Compound  Space group  Theory  Result
CdAl  R-3m  LDA  atomic volume 18.6 Å³ per atom
Nb₂WCN₂  I4mm, No. 107  r2SCAN  calculated density 10.41 g/cm^3; average nearest-neighbor distance 2.121 Å; unit-cell edge length a 3.101 Å; unit cell dimension c 13.59 Å; average of the 6 shortest interatomic distances from the W site 2.257 Å